{"formula": "Cs₄CuAgNb₂S₈", "sg": "F222", "xc": "HSE", "excess enthalpy over a mechanical mixture of Fddd Cs₂AgNbS₄ and Fddd Cs₂CuNbS₄ [meV per atom]": 6.010}
{"formula": "Cs₂CaCd₂Te₄", "sg": "C2/m", "case": "neutral tellurium vacancy defect (3-fold site), 36-site supercell", "xc": "HSE", "theoretical width of the largest electronic gap close to E_F [eV]": 1.811, "theoretical HOMO-LUMO energy gap ΔE_HL [eV]": 1.811}
{"formula": "TaTe₃", "sg": "P2₁/m", "xc": "DFT-LDA", "E_f [eV atom⁻¹]": -0.25}
{"formula": "V₁₃Cr₃", "sg": "Amm2", "case": "neutral vanadium vacancy defect (site 5 of 7), 32-site supercell", "xc": "r²SCAN", "D(E) averaged from about 0.4 eV below to about 0.4 eV above E_F [states/eV per atom]": 1.286}